formula  space group  system  method  remark  result  experiment
rhombohedral InGa6N7  R3m, No. 160  -  PET-OMAD-S (machine-learned potential)  -  shear modulus (Hill average) 88.32 GPa; Young's modulus (Hill average) 225.6 GPa; elastic constant C11 306.3 GPa; elastic constant C12 106.7 GPa; elastic constant C13 85.55 GPa; elastic constant C33 352.5 GPa  -
monoclinic CaMg5Se6  C2/m, No. 12  -0.5% biaxial strain in the (100) plane  GGA-PBEsol  -  static dielectric constant 17.1  -
hexagonal Hf2TiMnAl3  P6mm, No. 183  +2% uniaxial strain along [11-20], other dimensions held  GGA-PBEsol  -  density of states within about 0.2 eV of the Fermi level 0.770 states/eV per atom; spin polarisation near the Fermi level 32.58 %; largest spin moment on one atom 1.703 μB; energy relative to the unstrained cell 4.229 meV/atom; uniaxial stress, positive in tension 3.856 GPa  -
cubic LiScNiSi  F-43m, No. 216  +1.2% biaxial strain in the (001) plane  rev-vdW-DF2  without LO-TO splitting  highest zone-center phonon frequency 443 cm-1  -
orthorhombic Ga2AlN2P  Imm2, No. 44  +2.4% biaxial strain in the (001) plane, other dimensions held  DFT-LDA  doubtful: the gap is so narrow that the bands may be crossed or inverted  calculated smallest direct gap 0.188 eV  -
cubic RbTaF3  Pm-3m, No. 221  -  HSE  -  volume 16.1 Å³/atom  -
CdZn4Se4Te  Imm2  -  MACE-MPA-0+D3(BJ) (machine-learned potential)  -  lowest optical phonon at the zone centre (negative if imaginary) 24.72 cm⁻¹  -
tetragonal In2BP3  I-4m2, No. 119  -3.6% biaxial strain in the (001) plane  GGA-PBEsol  -  strain normal to the (001) plane 2.916 %  -
orthorhombic Ga3BP4  Amm2, No. 38  -  GFN1-xTB (tight binding)  -  elastic Debye temperature 414.2 K  -
Sb2CrO2Te3  I4/mmm  on the lattice of Sb2CrO2Se3  HISS  -  density of states within about 0.2 eV of the Fermi level 0.324 states/eV per atom; spin polarisation near the Fermi level 14.30 %; largest spin moment on one atom 3.255 μB  -
Sc3Pd2Mg  P4/mmm  -  GGA-PBEsol  -  resistivity times mean free path, ρλ (along c) 26.45 10⁻¹⁶ Ω m²  -
tetragonal LaAg2  I4/mmm, No. 139  -  optB88-vdW  -  lowest optical phonon at the zone centre (negative if imaginary) 83.46 cm⁻¹  -
cubic RhIn2  Fm-3m, No. 225  -  DFT-LDA  doubtful  density of states within about 0.2 eV of the Fermi level 0.517 states/eV per atom  -
tetragonal TaVSi2As2  P4mm, No. 99  -  HISS  -  calculated band gap 0.00 eV  -
CuPt-ordered InAlP2  R3m  at 1 GPa  HSE  -  calculated band gap 2.03 eV  Al0.5In0.5P (alloy, F-43m): smallest direct gap = 2.61 eV (film, 6e+17 carriers per cm³, p-type cladding layer in laser structure, photoreflectance)
orthorhombic ordered Cd0.5Mg0.5S0.5Se0.5  Pmm2, No. 25  -  evGW@r2SCAN  -  calculated smallest direct gap 3.418 eV  -
tetragonal Ir5Cd  P4/mmm, No. 123  -  PET-OMat-S (machine-learned potential)  -  volume 15.3 Å³/atom  -
LiSbTe2  R-3m  -  GGA-PBEsol  -  hole mass (harmonic mean over directions) 0.414 m_e  -
Al5GaSn  P4/mmm  -  OFR2  -  formation energy 0.17 eV/atom  -
monoclinic AlGe  Cm, No. 8  -  optB86b-vdW  -  calculated band gap 0.00 eV  -
monoclinic Ba2PbSnSe3S  Pm, No. 6  -  GGA-PBEsol  -  shortest distance from Se to its first shell of neighbours 2.893 Å; longest distance from Se to its first shell of neighbours 3.262 Å  -
tetragonal CsZn4BiAs2  P4/mmm, No. 123  +1% uniaxial strain along [001]  r²SCAN  without LO-TO splitting  highest zone-center phonon frequency 215 cm-1  -
orthorhombic Cu2GeS2Te  Imm2, No. 44  +1% uniaxial strain along [010]  r²SCAN  -  energy relative to the unstrained cell 0.661 meV/atom; uniaxial stress, positive in tension 1.012 GPa  -
ScZn5  F-43m  -  GGA-PBEsol  without LO-TO splitting  highest zone-center phonon frequency 294 cm-1  -